Calculated properties

Within BLYP, WRe3O12 [Pmm2, #25] (remark: doubtful) is found to have a density of states within about 0.4 eV of the Fermi level of 0.339 states/eV per atom. TmNiP [F-43m, #216] was studied in PET-OMat-S (machine-learned potential), where its shear modulus (Hill average) equals 57.93 GPa, its Young's modulus (Hill average) equals 150.2 GPa, its elastic constant C11 equals 223.7 GPa, its elastic constant C12 equals 72.61 GPa, its elastic constant C44 equals 48.45 GPa and its Poisson's ratio (Hill average) equals 0.296. MgZn4S4Se [R3m, #160] (+0.75% strain applied along the [1-100] axis) was studied in DFT (LDA), where its hole mass (harmonic mean over directions) equals 0.395 m_e, its energy relative to the unstrained cell equals 0.260 meV/atom and its uniaxial stress, positive in tension equals 0.649 GPa. Within DFT-PBEsol, In2TlScCl6 [Fm-3m, #225] (8 GPa) (remark: doubtful) is found to have a computed band gap of 1.28 eV. In5AlP6 [P-4m2, #115] was studied in LAK (remark: doubtful: it includes the strain energy of another functional's geometry), where its formation energy equals -0.51 eV/atom. Al2NP [P3m1, #156] (ε_biax = -2.25% in the (10-10) plane, all other strains zero) was studied in DFT-PBE, where its lowest optical phonon at the zone centre (negative if imaginary) equals 140.6 cm⁻¹. TiSiS4 [P2, #3] was studied in LDA+U, where its mean electron effective mass equals 1.12 m_e. Within DFT-PBE, rutile (titanium dioxide) (under uniaxial strain of -2.4% in the [001] direction, other dimensions fixed) (remark: doubtful) is found to have a static dielectric constant of 331.6. Experimentally, unstrained TiO2 (rutile, P42/mnm) has a static permittivity of 173 (single crystal, along the principal crystal axis).